{"compound": "molybdenum", "space_group": "Im-3m", "system": "pair of substitutional manganese (replacing molybdenum) and interstitial hydrogen atoms, supercell of 108 sites, pair distance 2.80 Å, 2 shared host neighbours, H with 4 neighbouring Mo", "method": "r2SCAN", "remark": "not checked against measurements; the functionals find different magnetic states; this functional magnetizes the host in some of these cells, perhaps spuriously", "binding energy Eb (positive values indicate an attractive interaction) [eV]": 0.113}
{"compound": "copper", "space_group": "Fm-3m", "system": "pair of substitutional rhodium (replacing copper) and interstitial hydrogen atoms, supercell of 108 sites, pair distance 3.18 Å, 3 shared host neighbours, H with 6 neighbouring Cu", "method": "PBEsol on rescaled r2SCAN geometries", "remark": "not checked against measurements", "binding energy Eb (positive values indicate an attractive interaction) [eV]": -0.040}
{"compound": "Ru", "space_group": "P63/mmc", "system": "B-N pair (interstitial B and interstitial N), 96-site supercell", "method": "RPBE on rescaled r2SCAN geometries", "remark": "not checked against measurements; may not be converged with the cell's size; may not be converged with the k-mesh", "binding energy (most stable structure identified, positive for attraction and negative for repulsion) [eV]": 0.039}